Computed values

ωB97M-V//r2SCAN+rVV10 run on C2H2 on clean monoclinic ZrO2(-111), coverage 0.75 per nm², intact finished: binding energy to the surface (negative if bound) = -1.06 eV
r2SCAN+rVV10 run on (101) face of α-cristobalite (SiO2) bearing 4.9 single silanols (≡Si–OH) per square nanometre, reaction O-H* + B(OiPr)3 → O-B(OiPr)2* + iPrOH (first ligand exchange), 1.63 nm² cell (remark: this method missed its lab check on barriers) finished: transition-state energy above the adsorbed reactants = 0.96 eV, E(TS) − E(separated reactants) = -0.11 eV, reverse activation energy relative to the adsorbed products = 1.11 eV, overall E_a (max. rise from any state to a later state, incl. desorption) = 0.96 eV
r2SCAN + T-matrix run on c-BN, Mg atom occupying a B lattice site (Mg(B)), charge -1 (remark: not checked against measurements; the defect's scattering is probably a little low; a charged defect's resonance can depend on the cell's size) finished: ν_res, lowest resonant scattering frequency of phonons, sharp or broad, from phase shifts = 9.6 THz
r2SCAN ΔSCF on HSE06 geometries run on Al2O3 on the Ga-terminated (001) face of GaAs, O atom (bonded to 1 Al at 1.78 Å and 2 Ga at 1.85 to 2.26 Å; 2.3 Å from the defect's centre; 0.2 Å into the amorphous Al2O3 from the interface) at a Ga dangling bond (backed by two As and one O) (charge -1; 0.2 Å into the GaAs from the interface) in a stack (remark: atoms' shifts narrowly missed their lab check; one small model of the interface; includes a wider rearrangement of the stack) finished: O 1s core-level shift with respect to the mean binding energy in the interior of a-Al2O3 without the defect = -1.91 eV
r2SCAN ΔSCF run on 2H-MoS2, N–W defect pair (N(S)–W(Mo)), 2H polytype, at the measured lattice, charge -1, atom: W with 1 N at 2.01 Å and 5 S at 2.41 to 2.42 Å, part of the defect (remark: such values missed their lab check, which had only other elements) finished: W 4f BE shift referenced to the tungsten-on-molybdenum defect with charge 0 = -0.40 eV, initial-state component of the W 4f XPS chemical shift, referenced to tungsten substituting for molybdenum in the 0 charge state = -0.44 eV, W 4f XPS shift due to final-state effects (referenced to tungsten substituting for molybdenum in the 0 charge state) = 0.04 eV
ωB97M-V//ωB97X-D3(BJ) run on gaseous Cu(CH3N(CH3)CH2CH(CH2)O)(dmap), dmap: 1-dimethylamino-2-propoxide (remark: a species has a lower, rearranged form) finished: multiplicity of the electronic ground state = 1
HSE06 on r2SCAN geometries run on a-In–Ga–Zn–O with cation ratio In:Ga:Zn = 1:3:6, O atom (bonded to 2 Ga and 2 Zn at 1.90 to 2.26 Å), defect-free, quenched sample 5 (remark: such values missed their lab check; a learned potential made the glass) finished: C_Q (e²qQ/h) of ¹⁷O = 2.71 MHz
r2SCAN+rVV10 run on a shorted capacitor of monoclinic (P21/c) ZrO2 (001) between RuAl(110) electrodes, 8 cation planes thick, clamped to the polar phase's lattice, twofold axis a along the polar phase's long axis, CsCl-type RuAl strained to fit the film, abrupt single-domain model, at the narrower of its two interfaces (remark: not checked against measurements) finished: interfacial O–Al contact density (O in the film, Al in the electrode) = 6.3 per nm², min. contact length (film O to electrode Al) = 1.87 Å, mean separation of film O and electrode Al atoms in contact across the interface = 1.90 Å, interfacial O–Ru contact density (O in the film, Ru in the electrode) = 7.5 per nm², min. contact length (film O to electrode Ru) = 2.09 Å, mean separation of film O and electrode Ru atoms in contact across the interface = 2.24 Å
RPBE//r2SCAN+rVV10 run on β-Si3N4(0001), surface coverage 6.0 NH2 nm⁻² and 6.0 NH nm⁻², reaction N-SiHCl2* + NH2 → N-SiHCl(NH2)* + Cl (ligand's substitution by a radical; following N-H* + SiHCl3 → N-SiHCl2* + HCl; the grafted Si is bonded to one NH of the surface), 1.50 nm² cell (remark: not checked against measurements; a barrierless path may exist; a higher saddle may lie on the way; a lower path may exist) finished: apparent barrier referenced to separated reactants = 0.39 eV, reverse activation energy from the adsorbed products = 1.16 eV, effective energy barrier including the desorption step (largest climb from any state to any later state) = 0.99 eV
RPBE run on Hf diffusion along the (10-11)[1-210] symmetric tilt grain boundary in hcp Ru (remark: the same calculation in r2SCAN missed its lab check) finished: energy penalty for substitutional occupancy by Hf relative to its most stable state there = 0.00 eV, substitutional hafnium–ruthenium vacancy pair energy relative to the most stable hafnium state there = 1.58 eV
G0W0@ωB97X-D3(BJ)//ωB97X-D3(BJ) run on gaseous BMe2Br, name: bromodimethylborane (remark: not checked against measurements) finished: negative of the energy of occupied level 10 relative to vacuum, counted from the highest, degenerate levels grouped = 22.6 eV, negative of the energy of occupied level 11 relative to vacuum, counted from the highest, degenerate levels grouped = 23.2 eV, negative of the energy of occupied level 12 relative to vacuum, counted from the highest, degenerate levels grouped = 24.2 eV
RPBE at r2SCAN's lattice run on zinc-blende ZnSe [F-43m], H interstitial (H(i)), charge -1, C2v symmetry, local vibrational mode: the 2nd highest of 3 (remark: the structure may be metastable in r2SCAN) finished: vibrational wavenumber in the harmonic approximation using a cell with 64 sites and a single k point = 1028 1/cm